At the LAK ΔSCF on r2SCAN geometries level, an In atom (with a share of the trapped electrons; neighbours O at 2.01, 2.17 and 2.22 Å; nearest metal In at 2.81 Å; 2.04 Å from the defect) at an O vacancy (charge 0; the missing O was bonded to 3 In and 1 Zn; nearest metals In at 1.5 Å, In at 2.0 Å, In at 2.4 Å, Zn at 2.5 Å and Zn at 3.1 Å) in amorphous InGaZnO4 (remark: not checked against measurements; a learned potential made the glass) shows an In 3d binding energy relative to the average for indium in the defect-free film of -0.53 eV.